Simulation summary

Na2Sc2TiSn3O12 (R3) by PBEsol (remark: doubtful) => directionally averaged hole effective mass (harmonic mean) 4.589 m0
SrAg2AlSe4 (I222), (001) surface, 11.7 Å film by r2SCAN => computed electronic band gap 0.0 eV